DFT results

crystal, system, functional, remark, ¹⁷O NMR quadrupolar coupling parameter C_Q [MHz], EFG asymmetry parameter η
amorphous InGaZnO4 of low density (4.75 g/cm³), "O atom (bonded to 1 In, 1 Ga and 1 Zn at 1.86 to 2.13 Å), defect-free, quenched sample 5", DFT-r2SCAN, such values missed their lab check; a learned potential made the glass, 5.26, 0.48